Calculated properties

Q: What does HSE06 hybrid DFT give for AlCuBaSi<sub>2</sub> (I-4m2, #119) (+0.8% uniaxial strain along [001])?
A: The calculated energy gap is 0.00 eV.

Q: What does DFT-LDA give for BaO2 (Cmcm)?
A: The calculated energy gap is 2.47 eV.

Task: estimate the evGW0@PBEsol result for copper(I) tetracyanoborate (CuBC<sub>4</sub>N<sub>4</sub>) (P-43m, #215) (-4.5% uniaxial strain along [001], other dimensions held).
Answer: calculated energy gap 5.74 eV

Task: estimate the HSE06 hybrid DFT result for Cu<sub>2</sub>BeBr<sub>3</sub>Cl (Cm, #8).
Answer: calculated energy gap 3.70 eV

Q: What does HSE06 hybrid DFT give for CsKH2Br4 (I422) (on the lattice of CsKH2Cl4)?
A: The calculated energy gap is 5.73 eV.

Q: What does HSE06 hybrid DFT give for GaAlB<sub>2</sub>Sb<sub>3</sub>As (Pm, #6)?
A: The calculated energy gap is 0.55 eV.

Q: What does HSE06 hybrid DFT give for Zn<sub>2</sub>Be<sub>2</sub>STe<sub>3</sub> (Pmm2, #25)?
A: The calculated energy gap is 2.33 eV.

Q: What does PBEsol+DMFT give for VMg<sub>4</sub>O<sub>5</sub> (I4/m, #87) (remark: not the ground state)?
A: The calculated energy gap is 3.56 eV.